DFT results

At the HSE06 level, Cu1 Rh1 Te4 (space group P2/m) shows a mean atomic volume of 25 Å³/atom.
According to r2SCAN+D3(BJ)-ATM+SOC, Al2TeS4 (space group C2/m) has a mean atomic volume of 24 Å³/atom.
According to HSE06, Ca1 Ga2 (space group P6₃/mmc) has a mean atomic volume of 21 Å³/atom.
At the HISS+SOC level, Ca1 Ga3 Li1 Ru1 (space group R3m) (-0.75% biaxial strain in the (0001) plane) shows a mean atomic volume of 17 Å³/atom.